Simulation summary

1. NiCu₄ (space group I4/mmm, No. 139): EAM (force field) incompressibility 145 GPa
2. MgHfNiCu (space group F-43m): DFT-PBEsol incompressibility 127 GPa
3. Sc₆MnBi₂ (space group P6̄2m, No. 189): DFT-PBEsol incompressibility 74 GPa
4. CsAg₃Te₂ (space group C2/m, No. 12): DFT-PBEsol incompressibility 12 GPa